First-principles data

According to DFT-LDA, rhombohedral Ga$_{5}$As$_{2}$Sb$_{3}$ (R$\bar{3}$m) (with the lattice vectors of In$_{5}$As$_{2}$Sb$_{3}$) has a density of states within about 0.2 eV of the Fermi energy of 0.598 states/eV per atom.

According to HSE06 hybrid DFT, monoclinic K$_{3}$HfZr$_{2}$Te$_{6}$ (Cm) has a density of states within about 0.4 eV of the Fermi energy of 0.432 states/eV per atom and a KZrTe$_{2}$–KHfTe$_{2}$ mixing energy (R3m endmembers as reference) of -2.054 meV/atom.

At the WC level, tetragonal RbAuC$_{2}$ (P4/mmm) (-4.5% strain along [001], no Poisson relaxation) shows a ΔE vs. the undeformed cell of 80.94 meV/atom and a σ (uniaxial, tension positive) of -24.32 GPa.

At the PET-OMat-S+D3(BJ) (machine-learned potential) level, rhombohedral SrRuHgH$_{6}$ (R3m) shows an elastic tensor component C$_{44}$ of 13.84 GPa, a Hill-averaged Poisson ratio of 0.278, a longitudinal sound velocity v$_{l}$ (polycrystalline) of 3.367 km s⁻¹, a polycrystalline transverse sound velocity of 1.866 km s⁻¹ and a Debye temperature (elastic) of 278.0 K.

At the r2SCAN+rVV10 level, tetragonal Rb$_{2}$MoCl$_{4}$Br$_{2}$ (I4/mmm) shows a magnetization M of 0.2 Bohr magnetons per atom.

At the HISS level, monoclinic Rb$_{2}$BaThTe$_{4}$ (P2/m) shows a calculated energy gap of 2.2 eV.

At the rev-vdW-DF2 level, orthorhombic AuInS$_{2}$ (Pmn2$_{1}$) shows a formation energy from the elements of -0.3 eV atom⁻¹.

According to DFT-LDA, orthorhombic Sc$_{2}$SSe$_{2}$ (Immm) (at p = 3 GPa) has a calculated energy gap of 0.0 eV.

According to optB88-vdW, NiAs-type SnCu (ε$_{biax}$ = +2.4% in the (10$\bar{1}$0) plane) has a density of states within about 0.2 eV of the Fermi energy of 0.366 states/eV per atom, an average band velocity magnitude at E$_{F}$ of 11.11 10⁵ m/s, a ΔE vs. the undeformed cell of 7.004 meV/atom and an average in-plane normal stress (+ tensile, − compressive) of 2.110 GPa.

According to rev-vdW-DF2, monoclinic InSe (C2/m) (sheared by +1.12% between the [010] and [100] axes) has a calculated energy gap of 0.7 eV. Measurements on unstrained InSe (phase not stated) find a band gap of 1.25 eV.

At the PET-OMAD-S (machine-learned potential) level, hexagonal Mg$_{3}$Ir$_{2}$RhGa$_{3}$ (P$\bar{6}$2m) (remark: without LO-TO splitting) shows a highest optical phonon frequency at Γ of 301 1/cm.

According to DFT (PBEsol), rhombohedral In$_{2}$Al$_{2}$As$_{3}$Sb (R3m) (+3% strain along [1$\bar{1}$00], no Poisson relaxation) (remark: without LO-TO splitting) has a highest optical phonon frequency at Γ of 338 1/cm.

According to WC, BaCuSn3 (I4mm) has a density of states within about 0.2 eV of the Fermi energy of 0.285 states/eV per atom.

According to PBEsol+D3, tetragonal MgZnSe$_{2}$ (I$\bar{4}$2d) has a formation energy from the elements of -0.9 eV atom⁻¹.

At the HSE06 hybrid DFT level, monoclinic WAs$_{2}$ (C2/m) (ε$_{biax}$ = +1.2% in the (010) plane) shows a volume per atom of 17 A^3/atom.

According to SG4, wurtz-stannite AgCd$_{2}$GaS$_{4}$ has a calculated energy gap of 1.1 eV. In the lab, AgCd2GaS4 (Pmn21) shows an optical gap of 2.15 eV (orthorhombic, 300 K).

At the BEEF-vdW level, tetragonal HgHfPd (P4/nmm) shows a calculated energy gap of 0.0 eV.

According to r2SCAN meta-GGA, rhombohedral CaBi$_{2}$ZrO$_{6}$ (R3) (at p = 1.5 GPa) (remark: without LO-TO splitting) has a highest optical phonon frequency at Γ of 652 1/cm.

According to r2SCAN meta-GGA, rhombohedral CaNbO$_{3}$ (R3c) has a formation energy from the elements of -3.0 eV atom⁻¹.

At the DFT (PBEsol) level, tetragonal SnSi$_{3}$ (P$\bar{4}$m2) (at p = 0.5 GPa) (remark: without LO-TO splitting) shows a highest optical phonon frequency at Γ of 459 1/cm.

According to PET-OMat-S (machine-learned potential), tetragonal YNiP$_{2}$ (I$\bar{4}$m2) has a wavenumber of the lowest-lying optical phonon at the Brillouin zone centre (negative if imaginary) of 161.2 1/cm.

At the PBEsol+U level, rhombohedral ZnCdSn$_{2}$O$_{6}$ (R3) (remark: doubtful: it includes the strain energy of another functional's geometry) shows a ZnSnO$_{3}$–CdSnO$_{3}$ mixing energy (R3c endmembers as reference) of 12.11 meV/atom.

At the DFT-LDA level, Sb2S2Se (R-3m) (at 3 GPa) shows a wavenumber of the lowest-lying optical phonon at the Brillouin zone centre (negative if imaginary) of 69.09 1/cm.

At the HSE06 hybrid DFT level, tetragonal KAgSe (P4/nmm) (sheared by +1.8% between the [001] and [110] axes) shows a calculated energy gap of 1.4 eV.

At the mBEEF level, trigonal Al$_{6}$P$_{3}$AsSb$_{2}$ (P3m1) (uniaxial [0001] strain of +0.5%) shows a calculated energy gap of 0.7 eV.

At the HSE06 hybrid DFT level, monoclinic HfTi$_{3}$O$_{8}$ (P2/m) shows a calculated energy gap of 3.6 eV.

At the DFT (PBEsol) level, orthorhombic Ti$_{2}$HfCN$_{2}$ (Imm2) shows a volume per atom of 10 A^3/atom.

According to PET-OMat-S (machine-learned potential), monoclinic Rb$_{2}$SnCd$_{2}$Te$_{4}$ (C2/m) has a volume per atom of 38 A^3/atom.

At the TM level, PdIn2 (I4/mcm) shows a volume per atom of 20 A^3/atom.

According to PET-OMat-S+D3(BJ) (machine-learned potential), trigonal SrNbSbO$_{6}$ (P312) has an incompressibility of 92 GPa.

According to HSE06 hybrid DFT, tetragonal Ba$_{2}$EuCaMg$_{2}$ (I4/mmm) (remark: not the ground state) has a volume per atom of 44 A^3/atom.

At the WC level, moncheite (PtTe$_{2}$) shows a wavenumber of the lowest-lying optical phonon at the Brillouin zone centre (negative if imaginary) of 107.5 1/cm.